DFT results

We ran DFT (PBEsol) on Mo2Rh3Ni in P-6m2, No. 187 and found that its E_f is -0.1 eV per atom.
We ran r²SCAN+D3(BJ) on ordered Sn0.25Ge0.75 in P3m1, No. 156 and found that its electronic DOS in a window of about ±0.2 eV centered on the Fermi energy is 0.046 states/eV per atom.